Calculated properties

rev-vdW-DF2//r2SCAN+rVV10 predicts that the reaction SiH4(g) → SiH3* + H* (dissociative adsorption; SiH3 goes to the Ga adatom and H to the Ga rest atom) at an adatom and the nearest rest atom (bare Ga and bare Ga) on clean (2×2)-reconstructed GaN(0001) with gallium adatoms (slab model with a 1.05 nm² lateral cell) (remark: not checked against measurements) has an adsorption energy before reaction, E(adsorbed) − E(separated) of -0.44 eV and a reaction energy relative to the separated reactants, product at the best site found of -1.31 eV. rev-vdW-DF2//r2SCAN+rVV10 gives the reaction Hf(NMe2)4 → Hf(NMe2)3* + NMe2* (Hf(NMe2)4 = tetrakis(dimethylamido)hafnium) at a full inhibitor layer of acetic acid (bound by AcOH → C2H3O* + O* + ½ H2; 3.9 per nm²) on Mo (110), bare (1.54 nm² of surface per supercell) (remark: not checked against measurements; an unconfirmed saddle) an energy of the transition state with respect to the separated reactants of 0.11 eV, an activation barrier from the adsorbed state of 0.87 eV and a shift of the transition-state energy by the inhibitor, inhibited less uninhibited surface, each at its best site of 2.85 eV. r2SCAN+rVV10//PBE0-D3(BJ) gives the gas-phase reaction SiH3N(C(CH3)(NCH(CH3)2))(CH(CH3)2) → SiHN(C(CH3)(NCH(CH3)2))(CH(CH3)2) + H2 (remark: not checked against measurements) a reaction enthalpy at 298 K of 104.5 kJ mol⁻¹. ωB97M-V without VV10//ωB97X-D3(BJ) predicts that gaseous WF4(NH2) (name: amidotetrafluorotungsten) (remark: not checked against measurements) has a rotationally averaged electronic polarisability in the static limit of 7.56 Å^3. DD-PBE0 on HSE06 geometries predicts that a vacancy of Si next to interstitial Li in alpha-quartz SiO2 [P3221] (charge -2, spin 1/2, about C1 symmetry) (remark: HSE06, which gave the structure, may spread the hole too far) has a sum of Li atomic spin populations of -0.01 electrons, a sum of O atomic spin populations of 1.00 electrons and a sum of Si atomic spin populations of 0.01 electrons. PBEsol + transition-state theory with r2SCAN vibrations predicts that the Sc adatom on the CrB-type ScSi(010) surface with mixed Sc/Si termination (ideal bulk truncation, energetically most favorable termination) (remark: the same calculation in r2SCAN missed its lab check on pure metals' adatoms; uses lower magnetic states in which it wasn't relaxed) has a lg D_defect (D in cm²/s, 300 °C, ⊥ [001]) of -7.6, a log10 of the surface diffusion coefficient for mass transport times layer thickness, δD_s in cm³/s, at 100 °C across [001] for the stoichiometric crystal of -55.9, a log10 of the surface diffusion coefficient for mass transport times layer thickness, δD_s in cm³/s, at 300 °C across [001] for the stoichiometric crystal of -39.6 and a log10 of the surface diffusion coefficient for mass transport times layer thickness, δD_s in cm³/s, at 400 °C across [001] for the stoichiometric crystal of -35.1. transition-state theory on PBEsol with r2SCAN+rVV10's prefactor predicts that a single Ir adatom at an In-substituted A-type step of Ir(111), with every second edge atom replaced by In (remark: the same calculation in r2SCAN+rVV10 missed its lab check on barriers; the adatom is metastable, as it's lower once it enters or rearranges the surface; the added element's arrangement is assumed) has a rate constant k(25 °C) per path for terrace hops of 28000 s⁻¹, a rate constant k(100 °C) per path for terrace hops of 1.1e+06 s⁻¹, a rate constant k(250 °C) per path for terrace hops of 7.4e+07 s⁻¹ and a rate constant k(400 °C) per path for terrace hops of 7.5e+08 s⁻¹. HSE06-D3//r2SCAN+rVV10 predicts that atomic F adsorbed on GaAs(100)-(2×2), ending in As-S pairs (adsorbate loading of 0.78 per nm²) (remark: not checked against measurements; a bond of the surface opens) has a ΔE_ads (negative means binding) of -2.99 eV and a binding energy relative to ½ F₂ (negative = more stable than ½ F₂) of -2.22 eV. r2SCAN+rVV10 on rescaled rev-vdW-DF2 geometries predicts that aluminum incorporated substitutionally at one site in the highest atomic plane of the stepped ruthenium (101̄5) surface (remark: the same calculation in rev-vdW-DF2 missed its lab check on pure metals) has a reaction energy ΔE for host + Al(s) → Al-substituted host + Ru(s) of -2.10 eV and an impurity segregation energy, E(this site) − E(same site type 3.9 Å deep) of -1.28 eV. CCSD(T)//ωB97X-D3(BJ) predicts that dissociative electron attachment to gas-phase Mo(OH)₂ producing Mo(OH)⁻ and OH (remark: not checked against measurements) has a 0 K thermochemical limit for the reaction of 3.53 eV. r2SCAN meta-GGA predicts that a Ga atom (bonded to 4 O; 3.24 Å from the defect) at an O vacancy (charge 0; the missing O was bonded to 3 In and 1 Zn; nearest metals Zn at 1.6 Å, In at 2.0 Å, In at 2.3 Å, In at 2.5 Å and Zn at 3.0 Å) in non-crystalline InGaZnO₄ (remark: not checked against measurements; a learned potential made the glass; with the core hole its sign may differ) has an initial-state contribution to the Ga 1s binding energy shift from the average over Ga atoms in the defect-free film of 0.04 eV and a Ga 1s binding energy shift in the initial-state approximation, relative to the same atom without the defect of 0.04 eV. HSE06//r2SCAN+rVV10 predicts that the removal of one surface atom as SiH2(g) on bare buckled-dimer Si(100), p(2×2) cell, following hydrogen adsorption to 13.5 × 10¹⁴ cm⁻² (periodic surface cell, 1.18 nm² in area) (remark: not checked against measurements; a rebuilt layer, which a real surface needn't reach; an upper bound) has an E_removal (easiest site found, any ligands from the surface) of 2.61 eV. RPBE//rev-vdW-DF2 gives the reaction ScCp3(g) + 6 Al(CH3)3(g) → Al3Sc(s) + 3 AlCp(g) + 18 CH3(g) (remark: this method missed its lab check, putting depositions too far uphill) a ΔE_el for the reaction of 32.90 eV, a Gibbs free energy change at 200 °C for gaseous reactants and products each at 1 bar of 22.29 eV, a Gibbs free energy change at 300 °C for gaseous reactants and products each at 1 bar of 20.42 eV and a Gibbs free energy change at 400 °C for gaseous reactants and products each at 1 bar of 18.58 eV. DFT (PBEsol) gives wurtzite AlN with Ca on 4.17% of the cation sites and O on 4.17% of the anion sites (σ = 0, single SQS configuration, Al₄₆Ca₂N₄₆O₂) (remark: not checked against measurements) a cell length a of 3.138 Å and a lattice constant c of 4.999 Å. optB88-vdW//rev-vdW-DF2 predicts that the decomposition of surface-bound Rh(CH₂CHCH₂)₃ to surface-bound Rh(CH₂CHCH₂)₂(CH₂CHCH) and H on Rh(111) with 5.7 coadsorbed NH per nm² (slab area 1.57 × 10⁻¹⁴ cm² per cell) (remark: the same calculation in rev-vdW-DF2 missed its lab check on clean surfaces' barriers; the barrier may be too low, as DFT didn't follow the whole path; any barrier to entering the layer is left out; DFT didn't follow the whole path) has a TS energy vs. gas-phase reactant of 0.16 eV. r2SCAN+rVV10 predicts that interstitial Mo in α-SnO [P4/nmm] has a molybdenum Bader net charge at a total defect charge of 0 of 1.35 e. r2SCAN+rVV10 predicts that AlN(10-10), with one OH on each top Al and one H on each top N, after replacing 4.3 OH per nm² by Cl (0.93 nm² cell) (remark: from a provisional projection; the starting surface has a lower form) has an arithmetic mean of the Cl-Al ICOHP over added Cl atoms bonded to 1 Al of -7.26 eV and an ICOBI-derived mean bond order of Cl–Al bonds formed by added Cl having 1 Al in the first coordination shell of 0.84. LAK on r2SCAN geometries gives a Ga atom (bonded to 4 O; 3.85 Å from the defect) at an O vacancy holding one H (charge +1; as H on metal; the missing O was bonded to 3 Ga; nearest metals Ga at 1.8 Å, Ga at 2.2 Å, Ga at 2.4 Å, Ga at 3.3 Å and Ga at 3.5 Å) in amorphous Ga-Zn oxide (Ga:Zn = 5:1) (remark: such values missed their lab check; a learned potential made the glass) a C_Q (e²qQ/h) of ⁷¹Ga of 22.2 MHz. r2SCAN meta-GGA gives N on O's site in amorphous Ga-Zn oxide (Ga:Zn = 1:1) (at an O site originally bonded to Ga at 1.92 Å, Ga at 1.96 Å, Zn at 2.00 Å, Zn at 2.21 Å) (remark: a learned potential made the glass; not checked against measurements, and a related check on crystals missed; a single hole may be bound too weakly; one site in one model) a (0/-1) thermodynamic transition level below the conduction band edge of 1.26 eV and a (0/-1) thermodynamic transition level above the valence band edge of 0.44 eV. LAK on r2SCAN geometries predicts that an In atom (bonded to 6 O; 2.69 Å from the defect) at interstitial H (charge -1; as a hydroxyl; nearest metals Zn at 2.3 Å, In at 2.4 Å, In at 2.7 Å, In at 2.8 Å and In at 3.0 Å) in amorphous In-Ga-Zn-O (In:Ga:Zn = 3:1:2) (remark: such values missed their lab check, which had only other elements; a learned potential made the glass; metals trap two of the electrons, and in HSE06 such forms are almost never as stable as charge +1; includes a lasting rearrangement of the glass; the sign means little, as η is near 1) has a ¹¹⁵In C_Q of -154 MHz. RPBE//r2SCAN+rVV10 gives an inhibitor layer of butanal (bound by butanal → C4H7O* + ½ H2) on pristine TiN(100) (1.78 nm² of surface per supercell) (remark: r2SCAN+rVV10 missed its lab check on layers' densities and losses) a mean reaction energy of the molecules added between 0 and 0.6 per nm² of -0.28 eV, a mean reaction energy of the molecules added between 0.6 and 1.1 per nm² of -0.28 eV, a mean reaction energy of the molecules added between 1.1 and 2.2 per nm² of -0.07 eV, a mean reaction energy of the molecules added between 2.2 and 2.8 per nm² of -0.10 eV, a mean reaction energy of the molecules added between 2.8 and 3.9 per nm² of 0.05 eV and a mean reaction energy of the molecules added between 3.9 and 4.5 per nm² of 0.10 eV. ωB97X-D3(BJ) predicts that gaseous MoCpMe2⁻ (triplet, anion of: (cyclopentadienyl)dimethylmolybdenum) (remark: a ground state's spin is unsure) has a center-to-ligand d_min(Mo–C) of 2.201 Å, a longest Mo–C distance from the central atom to a ligand of 2.402 Å, an angle between two Mo–C bonds of 90 degrees, a narrowest C-Mo-Cp angle of 134 degrees and a C-Mo-Cp angle (max.) of 136 degrees. LAK on r2SCAN geometries gives an O atom (bonded to 4 In at 2.08 to 2.26 Å) in amorphous In-Ga-Zn-O (In:Ga:Zn = 2:1:1) (quenched, defect-free, sample ID 3) (remark: such values missed their lab check; a learned potential made the glass; the sign means little, as η is near 1) a ¹⁷O quadrupolar coupling constant C_Q of -2.17 MHz. ωB97X-D3(BJ) gives gaseous AlBr2I (name: dibromoiodoaluminium) a ZPE correction of 0.096 eV.